At the LDA (VWN) level, Eu2CdZn (space group P4/mmm) shows a max. atomic spin moment m_s of 6.746 Bohr magnetons.
According to GFN1-xTB (tight binding), WSSe (space group P3m1) (under uniaxial strain of +0.75% in the [11-20] direction) has an electron effective mass of 0.57 m_0.